DFT results

1. tetragonal ThGeTe (I4/mmm), (100) face, 6.3 Å slab: r²SCAN+SOC (remark: doubtful: it includes the strain energy of another functional's geometry) surface energy 1.0 J/m2
2. B2 NiAl, (110) face, 10.2 Å slab: r2SCAN meta-GGA (remark: doubtful: it includes the strain energy of another functional's geometry) surface energy 1.8 J/m2
3. vacancy-ordered double perovskite Cs<sub>2</sub>SnCl<sub>6</sub>, (111) face, 12.4 Å slab: DFT-LDA surface energy 0.2 J/m2
4. baddeleyite-type NbNO, (010) face, 7.5 Å slab: DFT (PBEsol) surface energy 2.9 J/m2
5. rock salt MgS (Fm-3m), (001) face, 10.4 Å slab: PW91 (remark: doubtful: it includes the strain energy of another functional's geometry) surface energy 0.4 J/m2
6. InGa2Al2Sb5 (Imm2), (100) surface, 4.5 Å film: PBE+D3 (remark: doubtful: it includes the strain energy of another functional's geometry) surface energy 0.5 J/m2
7. orthorhombic HfTiGe<sub>2</sub> (Amm2), (010) face, 3.8 Å slab: DFT-LDA (remark: doubtful: it includes the strain energy of another functional's geometry) surface energy 2.1 J/m2
8. trigonal CdAl<sub>2</sub>HfO<sub>6</sub> (P-3m1), (11-20) face, 3.4 Å slab: MACE-MPA-0 (machine-learned potential) surface energy 0.4 J/m2
9. monoclinic Cd<sub>3</sub>ZnSe<sub>2</sub>Te<sub>2</sub> (Cm), (010) face, 11.1 Å slab: Stillinger-Weber (force field) surface energy 0.7 J/m2
10. D022-TiGa<sub>3</sub>, (100) face, 7.6 Å slab: DFT (PBE) surface energy 1.4 J/m2
11. monoclinic Bi<sub>3</sub>SbSeTe<sub>5</sub> (Cm), (010) face, 6.5 Å slab: DFT-LDA (remark: doubtful: the cells may differ in a second way, such as a distortion that only some of them made, so their differences needn't come from the stated change) surface energy 0.6 J/m2
12. Y2C electride (R-3m), (11-20) surface, 3.6 Å film: r2SCAN meta-GGA (remark: doubtful: it includes the strain energy of another functional's geometry) surface energy 1.2 J/m2